DFT results

We ran r2SCAN+rVV10 on a surface O atom (bonded to Hf, and to Zr of the adsorbate; 0.1 Å above the adsorbate-free surface's top heavy atom) beside the adsorbed product of the step O-H* + O-Zr(OH)3* → (O)2Zr(OH)2* + H2O (earlier: ZrCl4 binds at O-H and loses Cl as HCl, then H2O replaces the grafted group's Cl with OH, releasing HCl (three times)) on hydroxylated monoclinic HfO2(-111) surface (2.3 terminal OH/nm², 2.3 bridging OH/nm²) (adsorbed at an areal density of 0.76/nm²) (remark: the product may have lower forms) and found that its bond length O-Hf is 2.05 Å and its bond length O-Zr (to the adsorbate) is 1.89 Å.